Within PBEsol, intermetallic TaMn3Zn4 (#65) (biaxially strained by +1.5% in the (100) plane) is found to have a longest center-to-vertex distance in the Ta coordination polyhedron of 2.778 Å and a strain along the (100) plane normal of -2.562 %.